Calculated properties

| Crystal | Symmetry | Theory | net magnetization [μB per atom] |
|---|---|---|---|
| Th7Te12 | No. 174 | r²SCAN+rVV10 | 0.0 |
| Ac2MnSbS6 | No. 14 | DFT-r2SCAN | 0.4 |
| Ti6CoP2 | No. 189 | DFT-r2SCAN | 0.0 |
| RbVF4·2H2O | No. 15 | r²SCAN+U | 0.2 |
| La5Zn2Sb | No. 140 | DFT-r2SCAN | 0.1 |
| CsUTe6 | No. 62 | r²SCAN+rVV10 | 0.2 |
| Mg2CoZn | No. 44 | DFT-r2SCAN | 0.0 |
| Ni3IrSe8 | No. 164 | r²SCAN+rVV10 | 0.0 |